DFT (r2SCAN) run on BiRhTe (P213) finished: energy of formation = -0.42 eV per atom
DFT (r2SCAN) run on Mn4PaS8Sn (R3m) finished: energy of formation = -1.11 eV per atom
DFT (r2SCAN) run on CsF3H2 (P212121) finished: energy of formation = -2.20 eV per atom
r²SCAN+U run on Ca3Fe2W2O12 (R3m) finished: energy of formation = -2.47 eV per atom
r²SCAN+rVV10 run on C8H16N4S2 (C2/c) finished: energy of formation = -0.10 eV per atom
DFT (r2SCAN) run on LaP2Rh (R-3m) finished: energy of formation = -1.22 eV per atom
DFT (r2SCAN) run on SrTl3 (Pm-3m) finished: energy of formation = -0.31 eV per atom
r²SCAN+rVV10 run on I2SSb2Se (Pm) finished: energy of formation = -0.34 eV per atom
r²SCAN+rVV10 run on AgRb2S4Sb (P21/c) finished: energy of formation = -0.79 eV per atom
r²SCAN+U+rVV10 run on K2TlMoCl8 (P2/m) finished: energy of formation = -1.44 eV per atom
r²SCAN+rVV10 run on KLiPbSe2 (C2/m) finished: energy of formation = -1.06 eV per atom
r²SCAN+U run on Ba2CeNbO6 (I4/m) finished: energy of formation = -3.40 eV per atom